Computed values

[r²SCAN with hybrid band edges] a-AlPO4/1L molybdenum disulfide (remark: a learned potential made the glass; this method failed its lab check): conduction-edge offset (insulator minus the semiconductor) = 3.181 eV, valence-edge offset (barrier for holes from the semiconductor into the insulator) = 3.795 eV
[r²SCAN+rVV10] tin dioxide (100) [P4_2/mnm]/ScAlN2(010) [Pmc2_1] [wurtzite (10-10)]: ideal work of separation (W_sep) = 3.08 J m-2, minimum interfacial distance = 2.16 Å, interface dipole (ID) = 3.20 eV
[r²SCAN+rVV10] CuAu(101) on top of δ-MoN-type molybdenum mononitride (10−11): separation work = 2.72 J m-2, work of adhesion Wad (at most 2γ_metal) = 2.72 J m-2, interfacial distance = 1.90 Å
[r²SCAN+rVV10] La10Si8O3(10-10) [P6/mmm]/LaMg2(100) [Fd-3m]: ideal work of separation (W_sep) = 1.67 J m-2, minimum interfacial distance = 2.72 Å, contact potential = 0.09 eV
[r²SCAN+rVV10 with HSE06 band edges] Ni3Sn4(001) [C2/m] on top of molybdenum trioxide (100) [Pnma] (remark: this method failed a lab check: a barrier's change between two metals on one substrate): Ec − EF at the interface = 0.27 eV, EF − Ev at the interface = 2.94 eV
[a dielectric-dependent hybrid + SOC] bismuth indate–LaxBi1−xScO3 (x = 0.5) heterointerface (substrate: BiInO3(001)) (remark: this method failed a lab check: barrier for electrons): conduction band offset of the second layer with respect to the first layer = 0.256 eV
[r²SCAN+rVV10] vanadium nitride (100) [Fm-3m]/lanthanum lutetium oxide (100) [Pnma] (remark: this method failed a lab check: work of separation): ideal work of separation (W_sep) = 1.26 J m-2
[r²SCAN+rVV10] dinickel silicide (001) [Pnma]/CuBSe2(110) [I-42d] (remark: this method failed a lab check: work of separation): ideal work of separation (W_sep) = 1.55 J m-2
[r²SCAN+rVV10] antimony(01-15) [R-3m]/gallium fluoride (0001) [R-3c]: minimum interfacial distance = 2.58 Å, interface dipole (ID) = -3.47 eV
[r²SCAN+rVV10] Ba2ZnSb2(011) [Ibam]/CaGa2As2(11-20) [R-3m]: ideal work of separation (W_sep) = 0.97 J m-2, minimum interfacial distance = 2.61 Å, interface dipole (ID) = 0.00 eV
[r²SCAN+rVV10] hafnium oxide (001) [Pbca]/strontium peroxide (001) [I4/mmm]: ideal work of separation (W_sep) = 1.41 J m-2, minimum interfacial distance = 2.19 Å, interface dipole (ID) = 2.97 eV
[r²SCAN+rVV10] molybdenum digermanide (001) [Pnma]/copper cadmium germanium sulfide (110) [Pmn2_1] (remark: this method failed a lab check: work of separation): ideal work of separation (W_sep) = 1.35 J m-2